amorphous indium gallium zinc oxide with an atomic ratio of In:Ga:Zn = 2:1:1, O atom (bonded to 1 In, 1 Ga and 1 Zn at 1.85 to 2.05 Å), defect-free quenched configuration #7; r²SCAN with semicore states (remark: such values missed their lab check; a learned potential made the glass; the sign means little, as η is near 1); NQCC C_Q for ¹⁷O: 3.69 MHz
1 ML H(fcc)/Ru(0001), reaction MoCl5 → MoCl4* + Cl*, 1.01 nm² surface unit cell, gas-phase pressure of 10 Pa; transition-state theory on optB88-vdW//r²SCAN+rVV10 (remark: r2SCAN+rVV10 missed its lab check on sticking probabilities; another reaction may be faster; crowded by its periodic images; the adsorbed molecule is an ion); kB T² d ln k/dT for the reaction from the adsorbed state at 250 °C: 0.42 eV; log10 k_fwd (k_fwd in s⁻¹, adsorbed reactant) at 250 °C: 7.6; log10 of the gross forward rate per site in s⁻¹ at 250 °C, not corrected for the reverse reaction: 1.5
structurally distorted (100)-oriented cubic TaN with a bare surface, Si atom (bonded to N and 3 C) of intact adsorbed SiMe3(NMe2), adsorbed at a surface density of 0.65 × 10¹⁴ per cm²; r²SCAN ΔSCF on r²SCAN+rVV10 geometries (remark: not checked against measurements; the thin slab distorts; the surface is metastable, as it has a lower form; the slab is probably too thin, so it may be 0.4 eV off; at best metastable, as a reacted form is lower); initial-state part of the Si 2p3/2 shift (relative to Si bonded to N and 3 C in gaseous SiMe3(NMe2), after adding the adsorbate-free surface's work function): 1.77 eV
[Cd(H2O)7]²⁺ + C2H4NO2⁻ = [Cd(C2H4NO2)(H2O)4]⁺ + 3 H2O (aqueous), ligand, in any protonation state: glycinate; r²SCAN-D4/SMD//B3LYP-D4 with 12 explicit outer waters (remark: the same calculation in ωB97M-V/SMD missed its lab check; the method's mean absolute error on like measurements is 1.9 log units); common logarithm of the equilibrium binding constant at 25 °C: 6.5
sphalerite-type AlN with Sc occupying 37.5% of the cation sublattice, σ = 0, single SQS configuration, Al30Sc18N48; HSE06 on r²SCAN+rVV10 geometries (remark: not checked against measurements); total energy difference with respect to the wurtzite phase: 111.3 meV per formula unit
alpha-quartz silica (P3_221), pair made of a hydrogen interstitial and the oxygen self-interstitial, spin state with total moment 1 μB for defect charge 0 and 0 μB for defect charge -1, metastable form of the defect at charge 0; HSE06 (remark: such energies were too low in their lab check); Eem for electron capture at q = 0 (vertical, if radiative): 2.82 eV; vertical electron photoionization energy of the defect in charge state -1: 6.87 eV; vertical luminescence energy for valence-band hole capture, initial defect charge -1: 0.96 eV; Franck-Condon photoionization energy for hole release from charge 0: 5.00 eV
layered hexagonal GaN co-doped with 33.3 cat% Mg and 16.7 cat% Nb, held flat, σ = 0, single SQS configuration, Ga24Mg16Nb8N48; HSE06 on r²SCAN+rVV10 geometries (remark: not checked against measurements); valence-band-edge shift from the wurtzite phase, referenced to the anions: -0.29 eV; conduction band minimum relative to that of the wurtzite phase, anion-aligned: -0.43 eV
free-standing (001) slab of polar orthorhombic (Pca21) ZrO2 with 6 cation layers, polar axis c, with 1 × (3 O replaced by 2 N) on each face per 27 Å² cell, faces named by its polarization as cut; PBEsol on r²SCAN+rVV10 geometries (remark: not checked against measurements; the film left that phase as it relaxed, and what it became depends on the search); excess energy normalised to surface area, averaged over both sides, taking the crystal and free NH3 and H2O at 0 K as zero: 4.372 J m⁻²; formation energy relative to bulk monoclinic P21/c and gas-phase NH3 and H2O at 0 K: 1266.3 meV per cation; E_vac(P+ face) − E_vac(P− face): 0.47 eV
(H2)_i in a-Ga2O3, averaged over sites lining the voids; HSE06 + transition-state theory with r²SCAN prefactors (remark: a learned potential made the glass; not checked against measurements); log10 k, k in s⁻¹, for the lowest-barrier conversion H2 → one H on metal + one hydroxyl, charge state 0, 100 °C: 0.2; log10 k, k in s⁻¹, for the lowest-barrier conversion H2 → one H on metal + one hydroxyl, charge state 0, 250 °C: 3.5; log10 k, k in s⁻¹, for the lowest-barrier conversion H2 → one H on metal + one hydroxyl, charge state 0, 400 °C: 5.4
*CH3C(CH)(CH3)NH2 + *O → *CH3C(C)(CH3)NH2 + *OH on Mo(110); rev-vdW-DF2; C–H distance in the transition state, breaking bond: 1.54 Å; H-O bond length in the transition state (forming bond): 1.21 Å; magnitude of the TS imaginary frequency with the slab atoms held fixed: 1345 1/cm; total net Bader charge of the adsorbed species in the TS geometry: -1.60 e; ZPE correction to Ea,fwd: -0.12 eV
Si(110):H (one H atop each top-layer Si atom) at an added H coverage of 4.8 per nm², removal of one surface atom as SiH4(g), cell area 1.25 nm²; RPBE//r²SCAN+rVV10 (remark: not checked against measurements; a rebuilt layer, which a real surface needn't reach; an upper bound); E_removal (easiest site found, any ligands from the surface): 0.15 eV
S at the Σ3 (111)[1-10] symmetric tilt grain boundary (coherent twin) in fcc Cu, substituting for Cu, 3.01 solute atoms per nm²; r²SCAN + Landauer transport (remark: this method missed its lab check on pure metals' clean boundaries; the solute hardly binds there; the solute's site lies off the boundary plane; may not be converged); impurity-induced excess boundary resistance (resistance × area): 0.362 fΩ m²; specific resistance: 0.387 fΩ m²; mean electron reflectance: 30.2 %; Landauer conductance per unit cross-sectional area: 0.7788 ×10¹⁵ S/m²